DFT results

Crystal, Space group, Case, Theory, Remark, Result
amorphous InGaZnO4 (cooled at 3 K/ps), -, "O atom (bonded to 1 In, 1 Ga and 2 Zn; 2.64 Å from the defect) at an O vacancy with one H 3.4 Å away (charge -1; as H on metal; the missing O was bonded to 2 Ga and 2 Zn; the metals nearest to the vacant site are Zn at 1.3 Å, Zn at 1.6 Å, Ga at 2.3 Å, In at 2.8 Å and Ga at 3.2 Å)", r²SCAN, "not checked against measurements; a learned potential made the glass; it may ionize in a larger cell; metals trap two of the electrons, and in HSE06 such forms are almost never as stable as charge +1; without the cell's charged background, about 0.2 eV higher per unit of positive charge; with the core hole its sign may differ", initial-state O 1s core-level binding energy shift relative to the O average in the defect-free film 0.05 eV; initial-state O 1s core-level shift (CLS) from the same atom's binding energy in the pristine structure -0.11 eV
vapor-phase conversion of RhCl3 into RhCl5 via Cl2 oxidative addition, -, -, ωB97M-V//ωB97X-D3(BJ), this method missed its lab check on activation energies; a ground state's spin is unsure; spin-contaminated, "enthalpy of activation at 298 K (singlet pathway, from separated reactants) 63.7 kJ/mol"
decomposition of SiH3Cl* to SiH2Cl* + H* over silicon-terminated tetragonal MoSi2(112) with preadsorbed molybdenum (19.4 atoms/nm²), -, slab cell with a surface area of 1.24 nm², rev-vdW-DF2, "this method missed its lab check on clean surfaces' barriers; the path may rise further; only an estimate, as no saddle converged", transition-state energy relative to the gas-phase reactant -0.68 eV
"gallium zinc oxide (amorphous, 1 Ga per 2 Zn)", -, "Ga atom (bonded to 4 O and 1 H; to 4 O without the defect; 1.72 Å from the defect) at interstitial H (charge -1; as H on metal; nearest metals Zn at 1.7 Å, Ga at 1.7 Å, Ga at 2.7 Å, Zn at 2.8 Å and Zn at 3.1 Å)", r²SCAN, "not checked against measurements; a learned potential made the glass; usually not the lowest form at this charge; without the cell's charged background, about 0.2 eV higher per unit of positive charge; with the core hole its sign may differ", initial-state Ga 1s core-level binding energy shift relative to the Ga average in the defect-free film 0.20 eV; initial-state Ga 1s core-level shift (CLS) from the same atom's binding energy in the pristine structure 0.11 eV
conversion of H2O + Si(OH)3(Si(GeH3)3) to Si(OH)4 + SiH(GeH3)3 in water, -, "1 mol dm⁻³ in pure water, undissociated forms, no explicit solvent", PBE0-D3(BJ)/SMD//B3LYP-D4, checked against only a few measurements, change in Gibbs energy on reaction at 25 °C -94.9 kJ/mol
the aqueous cleavage of the Si-N bond of Si(NHSiH3)(NH2)2-NH2 (a cluster model of silicon nitride) by HF with H3PO4, -, "3 further explicit waters, etchant at 1 mol/L, its parts already together, associative path", PBE0-D3(BJ)/SMD//B3LYP-D4, this method missed its lab check; the change with temperature is unreliable; ωB97M-V's Si-N barriers are far below those from measured etch rates, decadic logarithm of the Eyring–Polanyi rate per bond in s⁻¹ at 80 °C with the pre-formed etchant complex at 1 mol dm⁻³ 0.8; decadic logarithm of the Eyring–Polanyi rate per bond in s⁻¹ at 160 °C with the pre-formed etchant complex at 1 mol dm⁻³ 3.1
"gallium zinc oxide (amorphous, 1 Ga per 1 Zn)", -, "O atom (neighbours Ga at 1.84 Å (which has 4 O), Zn at 1.98 Å (4 O), Zn at 2.04 Å (4 O), Zn at 2.21 Å (4 O)), sample 1, generated by quenching, no defect introduced, smeared by 1 eV, energy axis anchored to the peak position measured for ZnO", r2SCAN with a full core hole, not checked against measurements; a learned potential made the glass, peak absorption cross section at the oxygen K edge (1st peak out of 2) 1.37 Mb; O K-edge absorption cross section at the 2nd of 2 peaks 0.41 Mb
BN, F-43m, "Ti on B's site, charge 0, spin 1/2, about D2d symmetry, nucleus: B with 4 N at 1.56 to 1.57 Å, 3.61 Å from the atom with the most spin, mean of 4 alike", PBEsol on HSE06 geometries, -, isotropic ¹¹B hyperfine coupling constant 0.24 MHz; ¹¹B anisotropic hyperfine constant b (A∥ = a + 2b) 0.58 MHz; ¹¹B nuclear quadrupole coupling eQV_zz/h -0.05 MHz; Voronoi atomic spin population ρ 0.000 electrons
corundum (Al2O3), -, "Si–Y complex (Si_{Al}–Y_{Al}), charge 0, spin 1/2, about C3 symmetry, nucleus: O with 4 Al at 1.86 to 2.00 Å, 4.91 Å from the atom with the most spin, mean of 3 alike", PBEsol on HSE06 geometries, this charge is never the stable one, "a_iso(¹⁷O) -4.47 MHz; axial component of the ¹⁷O hyperfine tensor, (A∥ − A_iso)/2 -0.62 MHz; quadrupolar coupling constant χ of oxygen-17 2.70 MHz; Voronoi atomic spin population ρ 0.004 electrons"
amorphous In-Ga-Zn-O (In:Ga:Zn = 5:1:6), -, "O atom (bonded to 1 In and 3 Zn; 3.74 Å from the defect) at an O vacancy (charge +2; the missing O was bonded to 2 In and 2 Zn; nearest metals Zn at 2.1 Å, In at 2.2 Å, In at 2.6 Å, Zn at 2.8 Å and Zn at 3.1 Å)", LAK on r2SCAN geometries, "such values missed their lab check; a learned potential made the glass; the sign means little, as η is near 1", ¹⁷O C_Q -1.47 MHz
Al2O3 film on the Al0.25Ga0.75N(0001) substrate, -, O atom (bonded to 3 Al at 1.74 to 1.85 Å; 2.9 Å from the defect's centre; 1.3 Å into the amorphous Al2O3 from the interface at the N face (000-1) of Al0.25Ga0.75N) at an N dangling bond (backed by two Ga and one Al) with S in place of the N (charge 0; 0.6 Å into the Al0.25Ga0.75N from the interface at the N face (000-1) of Al0.25Ga0.75N) in a stack, HSE06 ΔSCF, atoms' shifts narrowly missed their lab check; one small model of the interface; the glass has partly ordered, O 1s core-level shift relative to the same atom in the defect-free structure -0.19 eV
alpha-cristobalite SiO2 (101) surface carrying 4.9 × 10¹⁴ single silanols/cm², -, "band of the antisymmetric C-H stretch of CH3 bonded to Si (6 modes per cell) at the reacting site before the step O-SiMe3* + MgCp2 → O-Mg(C5H5)* + Si(C5H5)Me3 (earlier: SiMe3(NMe2) binds at O-H and loses NMe2 as HNMe2), 1.6 nm² per periodic cell", rev-vdW-DF2, such values missed their lab check in r2SCAN+rVV10, ω_harm (intensity-weighted mean) 3010 cm⁻¹